Formula	Space group	Method	Result	experiment
Co$_{4}$AlGe	Pmc2$_{1}$, #26	r²SCAN	magnetisation 0.79 T; spin polarisation at Fermi level -35 %	-
CoNiB$_{2}$	Amm2, #38	r²SCAN	largest spin moment within a sphere 0.65 μB	-
cubic Cs$_{3}$Sb	-	HSE06	calculated band gap 1.5 eV	band gap 1.6 eV (DO3)
PuMg$_{2}$H$_{7}$	P4$_{1}$2$_{1}$2, #92	r²SCAN	site moments (Pu) 4.26 μB	-